Calculations on tin-119 Mössbauer spectra of Sr2Mg3AgSn4 in P-4m2, tetragonal with r²SCAN yield a mean IS (vs. CaSnO3 or SnO2) of 2.05 mm/s.